Calculated properties

According to scalar-relativistic r2SCAN, a pair of neutral P and Ba atoms in vacuum (lowest-energy state found, with respect to the isolated atoms) (remark: not checked against measurements) has a two-body interaction energy at 0.6 Å separation of 880.6 eV, a two-body interaction energy at 0.7 Å separation of 531.8 eV, a two-body interaction energy at 0.8 Å separation of 339.3 eV, a two-body interaction energy at 0.9 Å separation of 229.9 eV, a two-body interaction energy at 1 Å separation of 160.5 eV and a two-body interaction energy at 1.1 Å separation of 110.7 eV.